harmonic transition-state theory on rev-vdW-DF2 run on the reaction CH3CC* + O* → CH2CC* + OH* on Mo(110) (remark: this method missed its lab check on barriers) finished: lg(k_f/s⁻¹) at 200 °C, site-normalised, unit coverages = -4.2, lg(k_f/s⁻¹) at 300 °C, site-normalised, unit coverages = -1.3, lg(k_f/s⁻¹) at 400 °C, site-normalised, unit coverages = 0.8, log10 of the reverse reaction rate per site in s⁻¹ at unit coverages and 300 °C = 9.6
harmonic transition-state theory on rev-vdW-DF2 run on reaction Ru(C6H6)(chd)* → Ru(chd)* + C6H6* on Ru(0001) precovered with 7.5 O per nm², 1.59 nm² cell, chd: 1,3-cyclohexadiene (remark: this method missed its lab check on clean surfaces' barriers; DFT didn't follow the whole path; the saddle is mainly another motion than the bond's breaking; may be too fast, as any rise to the separated fragments isn't counted) finished: 200 °C forward rate constant, log10(k/s⁻¹) = 0.1, 300 °C forward rate constant, log10(k/s⁻¹) = 2.3, 400 °C forward rate constant, log10(k/s⁻¹) = 3.8
harmonic transition-state theory on r²SCAN+rVV10//rev-vdW-DF2 run on CH3C(O)O(a) → CH3CO(a) + O(a) on the Ir(211) facet (remark: the same calculation in rev-vdW-DF2 missed its lab check on barriers) finished: 200 °C forward rate constant, log10(k/s⁻¹) = -1.7, 300 °C forward rate constant, log10(k/s⁻¹) = 0.7, 400 °C forward rate constant, log10(k/s⁻¹) = 2.3, log10 of the reverse reaction rate per site in s⁻¹ at unit coverages and 300 °C = -0.3
harmonic transition-state theory on rev-vdW-DF2 run on CH3C(CH2)NC* + O* -> CH3C(CH)NC* + OH* on Ni (111) (remark: this method missed its lab check on barriers) finished: lg(k_f/s⁻¹) at 200 °C, site-normalised, unit coverages = 3.5, lg(k_f/s⁻¹) at 300 °C, site-normalised, unit coverages = 5.4, lg(k_f/s⁻¹) at 400 °C, site-normalised, unit coverages = 6.6, log10 of the reverse reaction rate per site in s⁻¹ at unit coverages and 300 °C = 5.1
harmonic transition-state theory on r²SCAN+rVV10//rev-vdW-DF2 run on the reaction CH3CHC(O)CHCHCHC* → CH2CHC(O)CHCHCHC* + H* on Rh(111) (remark: the same calculation in rev-vdW-DF2 missed its lab check on barriers; the slab's lower magnetic state isn't used) finished: 200 °C forward rate constant, log10(k/s⁻¹) = 6.9, 300 °C forward rate constant, log10(k/s⁻¹) = 7.8, 400 °C forward rate constant, log10(k/s⁻¹) = 8.5, log10 of the reverse reaction rate per site in s⁻¹ at unit coverages and 300 °C = 5.6
harmonic transition-state theory on r²SCAN+rVV10//rev-vdW-DF2 run on the reaction Al(N(CH3)2)Br* → AlBr* + N(CH3)2* on Al/Sc-terminated Al3Sc(111) (remark: the same calculation in rev-vdW-DF2 missed its lab check on barriers; no saddle was found on the path) finished: 200 °C forward rate constant, log10(k/s⁻¹) = 6.9, 300 °C forward rate constant, log10(k/s⁻¹) = 8.3, 400 °C forward rate constant, log10(k/s⁻¹) = 9.3, log10 of the reverse reaction rate per site in s⁻¹ at unit coverages and 300 °C = 10.7
harmonic transition-state theory on RPBE//rev-vdW-DF2 run on reaction Ti(N(CH3)2)2Cl2* + H* → Ti(N(CH3)2)Cl2* + HN(CH3)2* on Si-terminated C54-TiSi2(111) finished: lg(k_f/s⁻¹) at 200 °C, site-normalised, unit coverages = 2.1, lg(k_f/s⁻¹) at 300 °C, site-normalised, unit coverages = 4.2, lg(k_f/s⁻¹) at 400 °C, site-normalised, unit coverages = 5.7, log10 of the reverse reaction rate per site in s⁻¹ at unit coverages and 300 °C = 0.5
harmonic transition-state theory on optB88-vdW//rev-vdW-DF2 run on loss of one I atom from adsorbed AlHI to the Al/Ir-terminated IrAl(110) surface, leaving AlH* and I* (remark: the same calculation in rev-vdW-DF2 missed its lab check on barriers; a bond is so stretched that an adsorbate may be little more than its pieces; the barrier may be far too high, as the path may not begin at the reactant's lowest pose; DFT didn't follow the whole path; the saddle is mainly another motion than the bond's breaking) finished: 200 °C forward rate constant, log10(k/s⁻¹) = 4.4, 300 °C forward rate constant, log10(k/s⁻¹) = 5.8, 400 °C forward rate constant, log10(k/s⁻¹) = 6.8
harmonic transition-state theory on rev-vdW-DF2 run on reaction Mo((CH3)3CN)2(N(CH3)2)2* → Mo((CH3)3CN)2(CH3NCH2)(N(CH3)2)* + H* on Mo/N-terminated β-Mo2N(001) (remark: this method missed its lab check on barriers; the program warned about an electronic state) finished: 200 °C forward rate constant, log10(k/s⁻¹) = 5.5, 300 °C forward rate constant, log10(k/s⁻¹) = 6.7, 400 °C forward rate constant, log10(k/s⁻¹) = 7.6, log10 of the reverse reaction rate per site in s⁻¹ at unit coverages and 300 °C = 4.7, log10 of the reactive uptake coefficient per gas-surface collision at T = 300 °C = 0.0
harmonic transition-state theory on r²SCAN+rVV10//rev-vdW-DF2 run on CH3Br(ads) → CH3(ads) + Br(ads) on Al-terminated Al3Ti(110) (remark: the same calculation in rev-vdW-DF2 missed its lab check on barriers) finished: 200 °C forward rate constant, log10(k/s⁻¹) = 5.4, 300 °C forward rate constant, log10(k/s⁻¹) = 6.7, 400 °C forward rate constant, log10(k/s⁻¹) = 7.5, log10 of the reverse reaction rate per site in s⁻¹ at unit coverages and 300 °C = -6.7, log10 of the reactive uptake coefficient per gas-surface collision at T = 300 °C = -5.0
harmonic transition-state theory on optB88-vdW//rev-vdW-DF2 run on reaction Ni(Me-amd)* → Ni(CH3NC(CH2)NCH3)* + H* on Si-terminated NiSi2(111), Me-amd: N,N'-dimethylacetamidinate (remark: the same calculation in rev-vdW-DF2 missed its lab check on barriers) finished: 200 °C forward rate constant, log10(k/s⁻¹) = -2.1, 300 °C forward rate constant, log10(k/s⁻¹) = 0.3, 400 °C forward rate constant, log10(k/s⁻¹) = 2.0, log10 of the reverse reaction rate per site in s⁻¹ at unit coverages and 300 °C = 8.0
harmonic transition-state theory on RPBE//rev-vdW-DF2 run on loss of one O atom from adsorbed CO2 to the Al/Co-terminated CoAl(110) surface, leaving CO* and O* finished: 200 °C forward rate constant, log10(k/s⁻¹) = 12.1, 300 °C forward rate constant, log10(k/s⁻¹) = 12.4, 400 °C forward rate constant, log10(k/s⁻¹) = 12.6, log10 of the reverse reaction rate per site in s⁻¹ at unit coverages and 300 °C = -1.7, log10 of the reactive uptake coefficient per gas-surface collision at T = 300 °C = -4.2
harmonic transition-state theory on r²SCAN+rVV10//rev-vdW-DF2 run on Al(CH3CH(CH2)CH3)3Cl* → Al(CH3CH(CH2)CH3)3* + Cl* on the Al-terminated γ-TiAl(110) surface (remark: the same calculation in rev-vdW-DF2 missed its lab check on barriers; the slab's lower magnetic state isn't used) finished: 200 °C forward rate constant, log10(k/s⁻¹) = 5.3, 300 °C forward rate constant, log10(k/s⁻¹) = 6.7, 400 °C forward rate constant, log10(k/s⁻¹) = 7.8, log10 of the reverse reaction rate per site in s⁻¹ at unit coverages and 300 °C = 8.1